DFT results

| crystal | space group | system | functional | remark | result |
|---|---|---|---|---|---|
| Ta(110) with 0.8 Br/nm² on the terrace | - | etch step *TaBr + *Br → TaBr2(g) (the Ta is an adatom, and takes Br from the terrace), 1.23 nm² surface cell | rev-vdW-DF2//r²SCAN+rVV10 | not checked against measurements; the open-shell product is less sure | ΔE_des of the gaseous product 5.98 eV |
| otherwise H-covered Si(001)-2×1 | - | band of the Si-O stretch of OH bonded to Si (mixed with the bend of OH bonded to Si; motion of the slab's own bonds; the higher in wavenumber of 2 such; one mode per cell) at the reacting site after the step H2O(g) → OH* + H* (at the two atoms of one dimer (bare Si and bare Ge)), 2.4 nm² cell | rev-vdW-DF2 | the product may have lower forms | average interatomic distance in the bonds that stretch 1.677 Å |
| OH-terminated α-cristobalite SiO2(101) with 4.9 single Si-OH groups per nm² | - | band of the O-H stretch of hydrogen-bonded OH bonded to Si (the higher in wavenumber of 2 such; one mode per cell) at the reacting site after the step O-SiMe3* + SiH2(NEt2)2 → O-SiH2(NEt2)* + SiMe3(NEt2) (earlier: SiMe3(NMe2) binds at O-H and loses NMe2 as HNMe2), cell area 1.6 nm² | PBEsol | not checked against measurements; the product may have lower forms; rough, from few k-points | IIR per cell (in-plane, x + y) 1100 km/mol |
| clean TiN(100) slab | - | N atom (in C10H24N3W; bonded to 2 C and W, and to Ti of the surface) of the adsorbed product of the step W(NtBu)2(NMe2)2 → W(NtBu)2(NMe2)* + NMe2*, adsorbate coverage of 0.86 per nm² | r²SCAN on r²SCAN+rVV10 geometries | the product may have lower forms | Bader charge on N in the ground state -1.25 e; final-state Bader charge of N, including the core-hole charge -1.21 e; extra electrons in the adsorbate's Bader volumes with the core hole relative to the ground state (overestimate of charge transfer) 0.72 |
| rhombohedral perovskite lanthanum aluminate | - | Ge replacing Al | r2SCAN | - | QTAIM charge of the Ge atom with the defect in the +1 charge state 2.57 e |
| loss of one O atom from adsorbed HCOOH to the Ru(0001) surface, leaving CHOH* and O*, at a CH3 precoverage of 5.9 per nm² | - | surface cell area 1.02 nm² | RPBE//rev-vdW-DF2 | any barrier to entering the layer is left out | transition-state energy relative to the gas-phase reactant 1.22 eV |
| fluorine-terminated bixbyite-type In2O3(111) with a F surface density of 3.4 nm⁻² | - | ligand transfer F* + GaCl3 → Cl* + GaFCl2, which hands Cl to a top In atom (originally bonded to 3 O and 3 F), 1.78 nm² surface cell | RPBE//r²SCAN+rVV10 | r2SCAN+rVV10 missed its lab check on barriers; a higher saddle may lie on the way; the reagent may bind far more strongly at the surface's O | barrier height measured from the adsorbed state 1.54 eV |
| Ta54Ti36N10 (amorphous) | - | generated by melt quenching | r²SCAN on PBEsol geometries | a learned potential made the glass | electronic density of states at the Fermi energy 0.87 states/(eV atom) |
| Cu3Al | Pmmn | free-standing 1.34 nm thick (001) film, with the a axis shorter than b, 12 atomic layers, both faces Al/Cu-terminated and cut 0.77 Å above the next Cu layer, 300 K, current along [100] | RPBE on rescaled r²SCAN geometries | not checked against measurements | ballistic conductance per unit width for a Fermi level shift of -0.2 eV 14.1 G₀/nm; ballistic conductance per unit width for a Fermi level shift of -0.1 eV 14.3 G₀/nm; ballistic conductance per unit width for a Fermi level shift of +0.1 eV 15.2 G₀/nm; ballistic conductance per unit width for a Fermi level shift of +0.2 eV 14.7 G₀/nm |
| diniobium nitride (Nb2N) | P-31m | interstitial Ge atom | optB86b-vdW on r²SCAN geometries | not checked against measurements; a lower, disordered structure isn't counted; it pushes an atom of N off its site | heat of solution of Ge from bulk germanium 4.05 eV |
| bare surface of amorphous InGaZnO4 | - | band of the symmetric C-H stretch of CH3 bonded to Ga (one mode per cell) at the reacting site before the step AlMe2* → AlMe* + Me* (earlier: AlMe3 monomer dissociates at its bond to Me), cell area 1.2 nm² | r²SCAN+rVV10 | one small patch, and a learned potential made the glass | average interatomic distance in the bonds that stretch 1.092 Å; k∥ (Cartesian, interatomic, along the bond) 30.7 eV/Å² |
| bare (110) surface of InAs | - | gain peak (mostly the antisymmetric C-H stretch of CH3 bonded to Si) in the infrared difference spectrum (after less before, reacting groups only, field normal to the surface, 20 cm-1 line width) of the step SiMe3(NMe2) → SiMe3* + NMe2*, cell area 1.6 nm² | r²SCAN+rVV10 | the product may have lower forms | ν̃_harm 3079 1/cm |
| bare amorphous HfO2 | - | C atom (bonded to 3 H and O) of intact adsorbed MeOH, coverage 0.84 per nm² | r²SCAN on r²SCAN+rVV10 geometries | one small patch, and a learned potential made the glass; at best metastable, as a reacted form is lower | Bader charge on C in the ground state 0.41 e; final-state Bader charge of C, including the core-hole charge -0.60 e; extra electrons in the adsorbate's Bader volumes with the core hole relative to the ground state (overestimate of charge transfer) 0.15 |
| dissociation of adsorbed CH3C(CH)OH into adsorbed CH3C(CH)O and H on the Al/Ru-terminated RuAl(110) surface | - | - | harmonic transition-state theory on RPBE//rev-vdW-DF2 | - | log10 of the forward rate constant in s⁻¹ at 200 °C 7.9; log10 of the forward rate constant in s⁻¹ at 300 °C 8.8; log10 of the forward rate constant in s⁻¹ at 400 °C 9.4; common logarithm of the rate constant of the back reaction in s⁻¹ per site, at 300 °C and unit coverages 0.7 |
| titanium carbide (TiC) | Fm-3m | interstitial Ir atom | PBEsol on r²SCAN geometries | not checked against measurements; it pushes an atom of C off its site | heat of solution of Ir from bulk iridium 7.66 eV |
| iridium monosilicide (IrSi) | Pnma | interstitial P atom, another low-energy configuration, substitutional P on the Si sublattice with the ejected Si left off-lattice, P with 6 Ir and 2 Si neighbors and 0.14 Å from the closest Si site of the perfect crystal | r2SCAN | not checked against measurements; the lowest interstitial has a host atom off its site, which may take a high barrier to reach | ΔE without ZPE vs. the lowest-energy r2SCAN site (P next to 6 Ir and 2 Si, host Si off-lattice) 0.04 eV |
| hexagonal La2O3 | P-3m1 | C on O's site, net spin 0 μB at charge +4 and 1 μB at charge +3, in a metastable form at charge +4 | DD-r²SCAN + one-dimensional multiphonon theory with HSE06 coupling | one charge is never the lowest (negative U); from an extrapolated curve; other routes probably dominate; such values missed their lab check badly, and real capture can be far faster | direct multiphonon electron capture cross-section at 300 K, charge state +4 3.7e-21 cm² |
| HfO2(-111) (monoclinic phase, bare surface) | - | reaction Hf(Me2amd)2* + H(Me2amd)(g) → Hf(Me2amd)3* + H* (on O) (Me2amd = N,N'-dimethylacetamidinate) at a top Hf atom (originally bonded to 6 O), 1.31 nm² surface cell | ωB97M-V//r²SCAN+rVV10 | not checked against measurements; a state may be metastable; crowded by its periodic images; the last uptake includes an O atom's return to its site | reaction energy of ligand uptake -0.11 eV |
| gallium nitride (GaN) | - | W replacing Ga, charge +1, spin 1, about C3v symmetry, nucleus: N with 3 Ga at 1.98 Å and 1 W at 2.03 Å, 2.03 Å from the atom with the most spin | PBEsol on HSE06 geometries | - | ¹⁴N Fermi contact hyperfine constant -2.55 MHz; dipolar hyperfine coupling T of ¹⁴N (A∥ = A_iso + 2T) -0.93 MHz; quadrupolar coupling constant CQ for nitrogen-14 -0.30 MHz; Voronoi atomic spin population ρ 0.096 electrons |
| monoclinic zirconia | P21/c | Ca–F complex (Ca_Zr–F_O), charge 0, spin 1/2, on the O site with 3 Zr at a mean 2.09 Å, about C1 symmetry, nucleus: Zr with 7 O at 2.05 to 2.27 Å, 3.24 Å from the atom with the most spin | HSE06 | this charge is never the stable one | ⁹¹Zr quadrupole coupling constant CQ -23.9 MHz; EFG asymmetry (Vxx − Vyy)/Vzz 0.17; Voronoi atomic spin population ρ -0.003 electrons; s contribution to the site's PAW-sphere spin magnetisation -0.001 electrons; d-projected spin magnetization within the atom's PAW sphere -0.002 electrons |
| amorphous In-Ga-Zn oxide (In:Ga:Zn = 2:1:3) | - | H atom (neighbours In at 1.96 Å (which has 5 O), In at 1.96 Å (5 O); nearest O at 2.60 and 2.63 Å) at an O vacancy holding two H (charge 0; as two H on metals; the missing O was bonded to 3 In and 1 Zn; nearest metals In at 2.0 Å, In at 2.1 Å, Zn at 2.5 Å, In at 2.6 Å and Zn at 3.2 Å) | LAK on r²SCAN geometries | such values missed their lab check, which had only other elements; a learned potential made the glass | C_Q(²H) 0.059 MHz; electric-field-gradient (EFG) asymmetry η 0.05 |
| reaction HF* → F* + H* on Si-terminated MnP-type RhSi(011) (axes b < a < c) precovered with 10.1 F per nm² | - | surface cell area 1.58 nm² | r²SCAN+rVV10//rev-vdW-DF2 | the same calculation in rev-vdW-DF2 missed its lab check on clean surfaces' barriers; the layer has a lower arrangement that the search missed; the surface itself rearranges; counts from the reactant's rearranged layer; the top may be too high, as its layer is in a higher form than the reactant's; may include a further rebuilding of the surface; any barrier to entering the layer is left out | transition-state energy relative to the gas-phase reactant -0.01 eV |
| titanium disilicide (TiSi2) | Fddd | random substitution of titanium by molybdenum, c = 6.2/100 per lattice site, or 19% relative to Ti sites only, static ions, directional average | PBEsol + Kubo-Greenwood | the extrapolation to zero broadening is over 20% unsure | ρ_res 49.1 uOhm cm; residual resistivity per unit defect concentration 7.9 μΩ cm per % of sites |
| reaction Mo(PhEt)2* → Mo(cyclo[C(CHCH3)CHCHCHCHCH])(PhEt)* + H* on Mo(110) precovered with 9.1 H per nm² | - | 1.75 nm² cell, PhEt: ethylbenzene | harmonic transition-state theory on rev-vdW-DF2 | this method missed its lab check on clean surfaces' barriers; may be too fast, as any rise to the separated fragments isn't counted | log10 of the forward rate constant in s⁻¹ at 200 °C 11.1 |
| molybdenum monocarbide (MoC) | P-6m2 | interstitial Pd atom | r2SCAN | not checked against measurements; it pushes an atom of C off its site | heat of solution of Pd from bulk palladium 9.56 eV |
| antipolar orthorhombic (Pbca) HfO2 with La on 6.25% of cation sites, compensating vacancies on 1.56% and uncompensated vacancies on 1.56% of O sites | - | relaxed lattice parameters and positions (zero stress), one Hf30La2O62 SQS, no configurational averaging | HSE06 on r²SCAN+rVV10 geometries | not checked against measurements | relative energy with respect to the ferroelectric Pca2_1 phase -6.9 meV per formula unit |
| Cu | Fm-3m | cleavage through a sheet of Ag on Cu sites in the (100) plane, 3.92 Ag per nm² or 1 per 4 primitive cells of the plane, neutral cell, cut between atomic planes 1.79 Å apart, with Ag on the relaxed surface after cleaving | r2SCAN | - | Bader charge on Ag -0.09 e; minimum Ag-Cu distance 2.552 Å; height h_Ag above the highest host surface atom 0.34 Å |
| reactant complex of the gas-phase abstraction Sc(Me-amd)Cp2 + CH3 → Sc(CH3NC(CH2)NCH3)Cp2 + CH4 | - | doublet; Me-amd: N,N'-dimethylacetamidinate | r²SCAN-D4//ωB97X-D3(BJ) | not checked against measurements | enthalpy relative to the separated reactants at 298 K -5.2 kJ/mol |
| Zr on Ta's site in amorphous Ni50Ta50 | - | mean over sites | RPBE on r²SCAN geometries | not checked against measurements; a learned potential made the glass; only 2 sites gave a value | substitution energy with bulk Zr and bulk Ta as reference states 0.15 eV |
| interstitial oxygen in amorphous gallium zinc oxide (Ga:Zn = 5:1) | - | site whose relaxed geometry at charge 0 is a peroxide anion, neighbors Ga at 1.92 and 2.02 Å for one O, Zn at 1.99 Å and Ga at 2.05 Å for its partner, EF at the bottom of the conduction band, ½O2 as reference | HISS | a learned potential made the glass; not checked against measurements, and a related check on crystals missed; a single hole may be bound too weakly; one site in one model | formation energy in charge state -1 -0.77 eV |
| reaction Hf(HN(CH3)2)(N(CH3)2)3(NH)* → Hf(N(CH3)2)3(NH)* + HN(CH3)2* on Hf/N-terminated HfN(100) | - | - | harmonic transition-state theory on optB88-vdW//rev-vdW-DF2 | the same calculation in rev-vdW-DF2 missed its lab check on barriers; no saddle was found on the path | log10 of the forward rate constant in s⁻¹ at 200 °C 7.3; log10 of the forward rate constant in s⁻¹ at 300 °C 8.5; log10 of the forward rate constant in s⁻¹ at 400 °C 9.3; common logarithm of the rate constant of the back reaction in s⁻¹ per site, at 300 °C and unit coverages 2.1 |
| substitutional carbon defect (C_O) near the interface of bixbyite In2O3(001) capped with amorphous Al2O3 | - | z = 0.4 Å into amorphous Al2O3, with z = 0 at interface 1 | r2SCAN | one site in one model; the defect moves or rebonds away from this site; includes a wider rearrangement of the stack; the same calculation in HSE06 missed its lab check | +6/+4 transition level above the VBM of bixbyite In2O3 0.79 eV |